crystal	space group	case	theory	remark	result
NdTbGaAlO6	P21	(100) surface, against: GaN	band alignment (HSE06, as a correction to r2SCAN)	a learned potential puts a cut that couldn't be used 0.15 J/m² lower; 4f levels left out	conduction-band discontinuity ΔEC with respect to GaN (HSE06 hybrid functional) 2.75 eV; HSE06 valence band offset (hole barrier) from GaN 0.88 eV; lower of the electron and hole barriers from GaN (HSE06, most stable facet) 0.88 eV
Hf₂ZrO₆ (102)	P4₂/nmc, #137	against: GaN	band alignment (HSE06, as a correction to r2SCAN)	about 0.6 eV less on a face of like energy	conduction-band discontinuity ΔEC with respect to GaN (HSE06 hybrid functional) 1.61 eV
Ni2V2O7	P-3	(0001) surface, against: GaN	band alignment (HSE06, as a correction to r2SCAN+rVV10)	-	conduction-band discontinuity ΔEC with respect to GaN (HSE06 hybrid functional) -4.14 eV; HSE06 valence band offset (hole barrier) from GaN 3.35 eV; HSE06 limiting barrier height for carriers from GaN -4.14 eV
monazite lanthanum orthophosphate (110)	-	against: GaN	band alignment (HSE06, as a correction to r2SCAN)	-	conduction-band discontinuity ΔEC with respect to GaN (HSE06 hybrid functional) 2.40 eV; HSE06 valence band offset (hole barrier) from GaN 1.88 eV; lower of the electron and hole barriers from GaN (HSE06, most stable facet) 1.88 eV